H interstitial in amorphous Ga-Zn-O (Ga:Zn = 2:1), 168-atom sample no. 7
functional: HSE06
remark: a learned potential made the glass; the activation energy is too high, to judge by measurements
percolation barrier for migration, referenced to the deepest site, charge +1: 1.05 eV

Os + Ir system (two neutral atoms in free space), lowest electronic state found, spin-unrestricted
functional: scalar-relativistic CCSD(T)
remark: unlike r2SCAN's
N↑ − N↓ at 1.2 Å separation: 1
N↑ − N↓ at 1.8 Å separation: 1

hydrogenated amorphous silicon carbonitride (a-SiCN:H, 21 at.% H, Si<sub>46</sub>N<sub>32</sub>C<sub>26</sub>H<sub>28</sub> cell), reaction Si-H + HBr → Si-Br + H2 of one molecule with one Si-H bond, at one 1.49 Å bond picked for a low transition state, with the attacked Si bonded to H at 1.49, N at 1.81, C at 1.94 and C at 2.13 Å, and the leaving H to 1 Si
functional: PBE0-D3(BJ) on r2SCAN+rVV10 geometries
remark: barely checked against measurements; the glass is a bond-switching model; this glass's gap and easiest reactions may be those of defects; probably about 0.2 eV too low, to judge by coupled cluster on molecules; the highest of 2 saddles
saddle-point energy (isolated molecule + pristine glass taken as zero): 0.09 eV
barrier to reaction from the molecule's energetically most favourable state beside the bond: 0.72 eV

aqueous etching reaction in which HF acts with H<sub>3</sub>PO<sub>4</sub> to split the Si–N bond of Si(NHSiH<sub>3</sub>)(OH)<sub>2</sub>-NHSiH<sub>3</sub> (a model cluster for Si3N4), 3 further explicit waters, etchant at 1 mol/L, its parts already together, an alternative to the lowest path found, associative path
functional: ωB97M-V/C-PCM//B3LYP-D4
remark: this method missed its lab check; ωB97M-V's Si-N barriers are far below those from measured etch rates
largest free energy barrier at 25 °C measured from the reactants or any preceding minimum: 44.9 kJ/mol